First-principles data

Formula & Symmetry & System & Theory & Result \\
\hline
Sc₂Hf₃NbN₆ & C2/m & - & DFT (r2SCAN) & a 5.512 angstrom; unit-cell parameter b 9.563 angstrom; cell length c 5.485 angstrom \\
Zr5Ge3N & P63/mcm & Hf substituting for Zr (8-fold site), 10% Hf & DFT (r2SCAN) & a 7.984 angstrom; cell length c 5.652 angstrom; average distance from the dopant site to its 8 nearest neighbors 2.805 angstrom; relative variation of the volume per atom -0.429 % \\
Ga2Se2Te & I41md & Br substituting for Se, 1 in 16 & DFT (r2SCAN) & a 7.356 angstrom; cell length c 10.84 angstrom; average distance from the dopant site to its 3 nearest neighbors 2.664 angstrom; relative variation of the volume per atom 0.486 % \\
HfPd₁₄Ag & P4/mmm & - & DFT (r2SCAN) & a 5.584 angstrom; cell length c 7.843 angstrom \\